Crystal; System; Theory; Remark; Result
an O vacancy with added S near the interface of SiO2 on the polar faces of 4H-SiC; 0.7 Å into the amorphous SiO2 from interface 2, the C face, (000-1), of 4H-SiC against SiO2; hybrid DFT (HSE06); one site in one model; "net magnetic moment (spin only) in charge state +1 1 μ_B; length of the shortest bond formed by the S atom, with C, charge state +1 1.724 Å; net atomic charge on the S atom from IAO population analysis, charge state +1 0.26 e; Hirshfeld spin population of the most spin-polarized atom, S, charge state +1 0.48 μ_B"
SiO2 on Si0.75Ge0.25(001) strained to Si; Si dangling bond (backed by two Si and one Ge, a model of the Pb1 centre) with added NH2 near the interface, 1.0 Å into the Si0.75Ge0.25 from interface 1; hybrid DFT (HSE06); "one site in one model; the passivant also bonds to other atoms; its depth differs with its charge"; net magnetic moment (spin only) in charge state 0 0.00 μ_B
V_O with added H near the a-Al2O3/a-SiO2 interface; depth in a-SiO2 = 1.7 Å, relative to interface 1; hybrid DFT (HSE06); "one site in one model; the passivant doesn't stay bonded at the defect"; "net magnetic moment (spin only) in charge state +3 0.00 μ_B; length of the shortest bond formed by the H atom, with O, charge state +3 0.967 Å; net atomic charge on the H atom from IAO population analysis, charge state +3 0.43 e"
Si on Ga's site with added H near the interface of Si3N4 on the polar faces of GaN; at a depth of 3.3 Å in GaN, measured from interface 1 between its Ga face (0001) and Si3N4; hybrid DFT (HSE06); "one site in one model; the passivant doesn't stay bonded at the defect"; net magnetic moment (spin only) in charge state +2 0.00 μ_B
V_O with added N near the a-HfO2/a-SiO2 interface; depth in a-HfO2 = 2.0 Å, relative to interface 1; hybrid DFT (HSE06); "one site in one model; the passivant doesn't stay bonded at the defect; the defect moves or rebonds away from this site"; "net magnetic moment (spin only) in charge state +5 0.00 μ_B; length of the shortest bond formed by the N atom, with O, charge state +5 1.086 Å; net atomic charge on the N atom from IAO population analysis, charge state +5 0.40 e"
extra hydrogen atom in an interstitial position near the boundary between HfO2/SiO2 and the (001) face of Si0.75Ge0.25 strained to match silicon; 0.1 Å into the Si0.75Ge0.25 from interface 1, the upper (001) face of Si0.75Ge0.25 against SiO2, bonded to 1 Ge + 1 Si at charge +1, bonded to 1 Si at charge -1; hybrid DFT (HSE06); one site in one model; "net magnetic moment (spin only) in charge state 0 1 μ_B; length of the shortest bond formed by the H atom, with Si, charge state 0 1.481 Å; net atomic charge on the H atom from IAO population analysis, charge state 0 -0.14 e; Hirshfeld spin population of the most spin-polarized atom, Ge, charge state 0 0.44 μ_B"
substitutional carbon (C_O) with additional hydrogen near the a-HfO2/a-InGa3Zn2O8 heterointerface; depth in a-InGa3Zn2O8 = 6.8 Å, relative to interface 2; hybrid DFT (HSE06); one site in one model; net magnetic moment (spin only) in charge state -1 0.00 μ_B
one Br atom on a free-standing h-BN monolayer with a single-hexagon pore (six atoms removed), each of the 6 pore-edge atoms saturated by one H; at the maximum of the minimum-energy path through the sheet; r2SCAN+rVV10; -; total magnetic moment μ_tot (spin contribution) 1 μ_B
O vacancy near the interface of SiO2 on the polar faces of Al0.25Ga0.75N; Al0.25Ga0.75N(0001) metal face/a-SiO2 interface 1, 1.4 Å into the SiO2, mixed site with 1 Ga and 2 Si bonds; hybrid DFT (HSE06); one site in one model; "net magnetic moment (spin only) in charge state +2 0.00 μ_B; minimum Si-Ga distance across the vacancy (q = +2) 4.00 Å"
an O vacancy near the interface of amorphous SiO2 on β-Ga2O3(-201); 0.9 Å into the β-Ga2O3 from interface 2, at a site bonded to 3 Ga; hybrid DFT (HSE06); one site in one model; "net magnetic moment (spin only) in charge state +2 0.00 μ_B; R_min(Ga-Ga) across the vacancy (charge +2) 3.41 Å"
Ga-site W near the a-Al2O3/a-InGa3Zn2O8 interface; d = 0.6 Å from interface 1 into a-InGa3Zn2O8, local coordination 4 × O; hybrid DFT (HSE06); one site in one model; "net magnetic moment (spin only) in charge state +2 1 μ_B; length of the shortest bond formed by the W atom, with O, charge state +2 1.737 Å; net atomic charge on the W atom from IAO population analysis, charge state +2 1.71 e; Hirshfeld spin population of the most spin-polarized atom, W, charge state +2 0.75 μ_B"
V_O–F pair near the SiO2/GaN heterointerface on the polar faces; GaN(0001)/a-SiO2, Ga face, interface 1, distance 1.2 Å into a-SiO2; hybrid DFT (HSE06); one site in one model; "net magnetic moment (spin only) in charge state 0 1 μ_B; length of the shortest bond formed by the F atom, with Si, charge state 0 1.670 Å; net atomic charge on the F atom from IAO population analysis, charge state 0 -0.49 e; Hirshfeld spin population of the most spin-polarized atom, Ga, charge state 0 0.51 μ_B"
free-standing phosphorene monolayer with Pt at one P site; -; hybrid DFT (HSE06); "the same atoms are lower as another defect; such sites, shapes and spins missed their lab check"; "μ_spin, net, at charge -1 0.0 μ_B; d_min(Pt–P) in charge state -1 2.31 Å; Bader charge of the Pt atom in charge state -1 -0.30 e"
interstitial hydrogen close to the interface of amorphous Al2O3 with the (001) face of In2O3 in the bixbyite structure; 2.6 Å into the bixbyite In2O3 from interface 2, bonded to 1 O at charge +1, bonded to 1 Al + 1 In at charge -1; hybrid DFT (HSE06); one site in one model; "net magnetic moment (spin only) in charge state +1 0.00 μ_B; length of the shortest bond formed by the H atom, with O, charge state +1 0.984 Å; net atomic charge on the H atom from IAO population analysis, charge state +1 0.37 e"
N on O's site with added F near the interface of amorphous HfO2 on amorphous In2O3; 0.6 Å into the amorphous In2O3 from interface 1; hybrid DFT (HSE06); "one site in one model; the defect moves or rebonds away from this site; its depth differs with its charge"; "net magnetic moment (spin only) in charge state +3 1 μ_B; Hirshfeld spin population of the most spin-polarized atom, N, charge state +3 0.60 μ_B"
interstitial O near the interface of amorphous Al2O3 on amorphous In3GaZn2O8; 2.6 Å into the amorphous In3GaZn2O8 from interface 2, bonded to 1 O + 1 Zn at charge +1, bonded to 1 Ga + 1 In + 1 Zn at charge -2; hybrid DFT (HSE06); one site in one model; "net magnetic moment (spin only) in charge state 0 0.00 μ_B; shortest interatomic distance from the O atom to a bonded neighbor, O, charge state 0 1.440 Å; net atomic charge on the O atom from IAO population analysis, charge state 0 -0.53 e"
As dangling bond backed by one each of As, Ga and In, with an OH group added, near the interface of Al2O3 on As-terminated In0.5Ga0.5As(001); within In0.5Ga0.5As at 1.3 Å from interface 2, formed by Al2O3 and the lower In0.5Ga0.5As(001) surface terminated by arsenic; hybrid DFT (HSE06); "one site in one model; the passivant doesn't stay bonded at the defect; the defect moves or rebonds away from this site; its depth differs with its charge"; net magnetic moment (spin only) in charge state -2 0.00 μ_B
Ge dangling bond (backed by two Ge and one Si) with N in place of the Ge near the interface of SiO2 on relaxed Si0.25Ge0.75(001); in the Si0.25Ge0.75, 0.5 Å away from interface 2; hybrid DFT (HSE06); one site in one model; "net magnetic moment (spin only) in charge state -2 0.00 μ_B; length of the shortest bond formed by the N atom, with Si, charge state -2 1.646 Å; net atomic charge on the N atom from IAO population analysis, charge state -2 -1.07 e"
Ga vacancy point defect near the junction of GaN(0001) and Al0.5Ga0.5N lattice-coherent with it in the plane; d = 3.5 Å into Al0.5Ga0.5N from interface 2, (000-1) N-face of GaN abutting Al0.5Ga0.5N, NN: 4 N; hybrid DFT (HSE06); one site in one model; "net magnetic moment (spin only) in charge state -2 1 μ_B; R_min(N-N) across the vacancy (charge -2) 3.51 Å; Hirshfeld spin population of the most spin-polarized atom, N, charge state -2 0.73 μ_B"
an N vacancy with added H near the interface of HfO2 on GaN(0001); 1.5 Å into the GaN from interface 1, the Ga face, (0001), of GaN against HfO2; hybrid DFT (HSE06); one site in one model; "net magnetic moment (spin only) in charge state +1 1 μ_B; length of the shortest bond formed by the H atom, with Ga, charge state +1 1.640 Å; net atomic charge on the H atom from IAO population analysis, charge state +1 -0.16 e; Hirshfeld spin population of the most spin-polarized atom, Ga, charge state +1 0.42 μ_B"
O vacancy complexed with added hydrogen near the interface of a SiO2 film with its Si(001) substrate; depth in a-SiO2 = 0.5 Å, relative to interface 1; hybrid DFT (HSE06); one site in one model; "net magnetic moment (spin only) in charge state -1 0.00 μ_B; length of the shortest bond formed by the H atom, with Si, charge state -1 1.506 Å; net atomic charge on the H atom from IAO population analysis, charge state -1 -0.16 e"
substitutional Nb on the Pd site in a freestanding pentagonal PdSe2 monolayer; -; hybrid DFT (HSE06); such sites, shapes and spins missed their lab check; "μ_spin, net, at charge -1 2 μ_B; d_min(Nb–Se) in charge state -1 2.37 Å; Bader charge of the Nb atom in charge state -1 1.54 e; μ_spin, net, at charge -2 1 μ_B; d_min(Nb–Se) in charge state -2 2.36 Å; Bader charge of the Nb atom in charge state -2 1.61 e"
single H atom on free-standing monolayer 1H-MoS2 with two S vacancies, one per face, as close together as possible; at the maximum of the minimum-energy path through the sheet; r2SCAN+rVV10; -; total magnetic moment μ_tot (spin contribution) 1 μ_B
germanium dangling bond with three germanium neighbors after hydrogen addition, close to the interface of GeO2 with Ge(001); located in Ge, interface 2 at a distance of 1.5 Å; hybrid DFT (HSE06); one site in one model; net magnetic moment (spin only) in charge state 0 0.00 μ_B